Simulation summary

DFT-PBEsol run on tetragonal perovskite PbTiO3, under uniaxial strain of +2% in the [100] direction finished: energy difference ΔE with respect to the unstrained lattice = 2.032 meV atom⁻¹, σ_uniaxial (tensile > 0) = 2.730 GPa
HSEsol run on stannite Ag2ZnSnS4 finished: calculated Eg (direct) = 1.250 eV